Simulation summary

When V3W6Mo2 [C2/m] is calculated with DFT-PBEsol, the bulk modulus K is 284 GPa.

We ran PET-OMat-S (machine-learned potential) on CuNa₂Br₄ [Cmmm] (remark: without LO-TO splitting) and found that its maximum zone-center phonon frequency (no LO-TO splitting) is 208 cm-1.

We ran r2SCANh on Ca₂SrTeN₄ [Pmn2₁] and found that its calculated minimum direct energy gap is 2.863 eV and its optical transition energy (median) is 7.456 eV.

We ran PET-MAD-S 1.6 (machine-learned potential) on Al₃InSbAs₃ [P3m1] (ε_biax = +2% in the (0001) plane) and found that its E(ε) − E(0) is 8.369 meV/atom and its mean in-plane stress (negative in compression) is 2.528 GPa.